DFT (PBEsol) run on MgPb2Sn2S5 in R3m (remark: without LO-TO splitting) finished: highest-frequency Γ mode without LO–TO splitting = 272 1/cm
PET-OMat-S (machine-learned potential) run on YAl2S3 in P-3m1 (remark: without LO-TO splitting) finished: highest-frequency Γ mode without LO–TO splitting = 325 1/cm
DFT (r2SCAN) run on Ti6Al3C2N in Cm, +1.2% biaxial strain in the (010) plane (remark: without LO-TO splitting) finished: highest-frequency Γ mode without LO–TO splitting = 685 1/cm
SevenNet-0 (machine-learned potential) run on InGa2Al2As5 in I-4m2, +3% uniaxial strain along [110], other dimensions held (remark: without LO-TO splitting) finished: highest-frequency Γ mode without LO–TO splitting = 319 1/cm
hybrid DFT (HSE06) run on ordered BaS0.25Se0.75 in P4/mmm (remark: without LO-TO splitting) finished: highest-frequency Γ mode without LO–TO splitting = 195 1/cm
rev-vdW-DF2 run on HfTeS4 in C2/m (remark: without LO-TO splitting) finished: highest-frequency Γ mode without LO–TO splitting = 315 1/cm
DFT (r2SCAN) run on L12 Al3Y (remark: without LO-TO splitting) finished: highest-frequency Γ mode without LO–TO splitting = 302 1/cm
MACE-MPA-0 (machine-learned potential) run on ordered Zn0.75Cd0.25Sn2 in Pm-3m (remark: without LO-TO splitting) finished: highest-frequency Γ mode without LO–TO splitting = 126 1/cm
N12 run on LuCuO2 in R-3m (remark: without LO-TO splitting) finished: highest-frequency Γ mode without LO–TO splitting = 679 1/cm
DFT (PBEsol) run on InAl2NAs2 in Imm2, -1.5% biaxial strain in the (100) plane (remark: without LO-TO splitting) finished: highest-frequency Γ mode without LO–TO splitting = 732 1/cm
PET-OMat-S+D3(BJ) (machine-learned potential) run on SnHf2S2Se4 in C2 (remark: without LO-TO splitting) finished: highest-frequency Γ mode without LO–TO splitting = 291 1/cm
PET-MAD-S 1.6 (machine-learned potential) run on Sc4As3S in Cmmm, +2% biaxial strain in the (001) plane, other dimensions held (remark: without LO-TO splitting) finished: highest-frequency Γ mode without LO–TO splitting = 246 1/cm
SevenNet-0 (machine-learned potential) run on Au4Al3 in I4/mmm, +1.8% shear strain between [110] and [001] (remark: without LO-TO splitting) finished: highest-frequency Γ mode without LO–TO splitting = 308 1/cm
hybrid DFT (HSE06) run on Ca2ScC3 in Immm (remark: without LO-TO splitting) finished: highest-frequency Γ mode without LO–TO splitting = 1454 1/cm
DFT (PBEsol) run on ordered Mg0.25Zn0.75O in R3m (remark: without LO-TO splitting) finished: highest-frequency Γ mode without LO–TO splitting = 593 1/cm
DFT (PBEsol) run on In2GaP2As in Cm (remark: without LO-TO splitting) finished: highest-frequency Γ mode without LO–TO splitting = 348 1/cm